{"formula": "BaSrSnTe3", "sg": "C2/m, No. 12", "xc": "DFT-PBEsol", "remark": "doubtful", "orientationally averaged effective hole mass (harmonic average) [m₀]": 0.456}
{"formula": "CaTa2O6", "sg": "C2/m", "xc": "DFT-PBEsol", "remark": "doubtful", "orientationally averaged effective hole mass (harmonic average) [m₀]": 1.340}
{"formula": "BaZrV2O8", "sg": "P-3m1, No. 164", "xc": "PBEsol+U", "remark": "doubtful", "orientationally averaged effective hole mass (harmonic average) [m₀]": 2.099}
{"formula": "Na2Li2SrP2", "sg": "R-3m, No. 166", "xc": "WC", "remark": "doubtful", "orientationally averaged effective hole mass (harmonic average) [m₀]": 0.391}
{"formula": "Ba2YO3F", "sg": "P4/nmm, No. 129", "xc": "DFT-PBEsol", "orientationally averaged effective hole mass (harmonic average) [m₀]": 1.170}
{"formula": "RbAlO2", "sg": "I-42d, No. 122", "xc": "DFT (LDA)", "orientationally averaged effective hole mass (harmonic average) [m₀]": 1.686}
{"formula": "IrPS", "sg": "Pmn21, No. 31", "xc": "r2SCAN-L", "orientationally averaged effective hole mass (harmonic average) [m₀]": 0.446}
{"formula": "Sr2PbGeO4", "sg": "Pmm2, No. 25", "xc": "DFT (r2SCAN)", "remark": "doubtful", "orientationally averaged effective hole mass (harmonic average) [m₀]": 2.680}
{"formula": "GeZr2O6", "sg": "Cm, No. 8", "xc": "DFT-PBEsol", "remark": "doubtful", "orientationally averaged effective hole mass (harmonic average) [m₀]": 2.585}
{"formula": "H5NBr2", "sg": "Imm2, No. 44", "xc": "vdW-DF3-opt1", "remark": "doubtful", "orientationally averaged effective hole mass (harmonic average) [m₀]": 1.649}
{"formula": "Ba4Y3BiO10", "sg": "P1", "xc": "DFT (r2SCAN)", "remark": "doubtful", "orientationally averaged effective hole mass (harmonic average) [m₀]": 3.539}
{"formula": "BaSr2W2O9", "sg": "R3m", "xc": "r2SCAN+D3(BJ)", "remark": "doubtful", "orientationally averaged effective hole mass (harmonic average) [m₀]": 1.579}
{"formula": "BeZnBr4", "sg": "I222, No. 23", "xc": "rVV10", "remark": "doubtful", "orientationally averaged effective hole mass (harmonic average) [m₀]": 0.836}
{"formula": "SrSnTe2", "sg": "R-3m, No. 166", "xc": "WC", "orientationally averaged effective hole mass (harmonic average) [m₀]": 0.346}
{"formula": "CdB2ZrS3O3", "sg": "P1, No. 1", "xc": "WC", "orientationally averaged effective hole mass (harmonic average) [m₀]": 1.706}
{"formula": "HfTiZr2S2Se6", "sg": "P1", "xc": "r2SCAN+D3(BJ)", "orientationally averaged effective hole mass (harmonic average) [m₀]": 0.284, "GH [GPa]": 25.09, "aggregate Young's modulus Y (VRH) [GPa]": 61.07, "maximum zone-centre phonon frequency ω_max of the modelled cell [cm^-1]": 314.9, "E_mix (ref. HfZrSSe3 and TiZrSSe3, both Cm) [meV per atom]": 3.844, "ν_VRH": 0.217}